formula & case & theory & remark & interaction energy (0.9 Å apart) [eV] & interaction energy (1 Å apart) [eV] \\
\hline
Rh–Os pair (neutral atoms, isolated) & pair energy minus the sum of the isolated-atom energies, lowest state found & scalar-relativistic r2SCAN & not checked against measurements & 398.9 & 238.0 \\